Simulation summary

monoclinic ScAl7N8 (space group Cm), ruthenium substitutional on scandium, atomically ordered alloy
functional: r2SCAN with HSE06 band edges
remark: less sure for a partly filled d or f shell; the host's gap may be too narrow
(+2/+1) charge transition level above the VBM: 1.35 eV
(+2/+1) charge transition level below the CBM: 3.99 eV
(+1/0) charge transition level above the VBM: 3.22 eV
(+1/0) charge transition level below the CBM: 2.12 eV
(0/-1) charge transition level above the VBM: 3.88 eV
(0/-1) charge transition level below the CBM: 1.46 eV

4H-polytype SiC, (000-1) surface with bilayer steps, remaining dangling bonds terminated by H, reaction SiCl2(g) → SiCl2* (addition to dangling bonds; the Si atom bridges the two sites) at an atom of a step's edge and the lower terrace's nearest (bare Si and bare C), lateral cell area of 2.62 nm²
functional: r2SCAN+rVV10
transition-state Bader charge of the reacting C atom: -2.35 e

gas-phase dissociative electron attachment e⁻ + MeSH → SMe + H⁻, parent molecule: methanethiol
functional: B2GP-PLYP-D3(BJ)//ωB97X-D3(BJ)
remark: not checked against measurements
thermodynamic energy threshold E_thr at 0 K: 3.04 eV

free pair of neutral manganese and zirconium atoms, pair energy minus the sum of the isolated-atom energies, lowest state found
functional: scalar-relativistic ωB97M-V
remark: not checked against measurements
energy relative to the separated atoms at R = 0.25 Å: 10241.6 eV
energy relative to the separated atoms at R = 0.3 Å: 6782.8 eV
energy relative to the separated atoms at R = 0.35 Å: 4505.0 eV
energy relative to the separated atoms at R = 0.4 Å: 3122.9 eV
energy relative to the separated atoms at R = 0.45 Å: 2243.0 eV
energy relative to the separated atoms at R = 0.5 Å: 1641.9 eV

adsorbate-free amorphous HfO2, etch step CHF3(g) → CF2 (near the surface, with no covalent bond to it) + F (on 1 Hf) + H (on 1 O) (CHF3 breaking its C-F bond), A = 1.19 nm² per surface cell
functional: RPBE//r2SCAN+rVV10
remark: not checked against measurements; one patch of a glass that a learned potential made
adsorption energy before reaction (negative if bound): -0.16 eV
reaction energy from the separated reactants to the product: 0.10 eV

gaseous AlH2, name: aluminium dihydride
functional: CCSD(T)//ωB97X-D3(BJ)
remark: not checked against measurements
vertical ionization potential: 7.86 eV
vertical electron affinity (VEA): 0.78 eV
EA_ad: 1.12 eV
VDE (anion): 1.40 eV

alpha-quartz silicon dioxide (space group P3_221), iron substitutional on silicon, most stable geometry for each charge state
functional: HSE06
remark: not checked against measurements
relaxation volume (charge state +1, electron reservoir at the VBM): -5.0 Å3
relaxation volume (charge state +1, electron reservoir at the CBM): 11.8 Å3

As substitution for Si at the (111) TB in MnP-type NiSi, Si substitutional site, 1.1 Å off the boundary plane, 1 solute/1.14 nm²
functional: r2SCAN
remark: not checked against measurements
E_seg vs. substitutional solute in bulk NiSi (E_seg < 0: segregation favored): -0.29 eV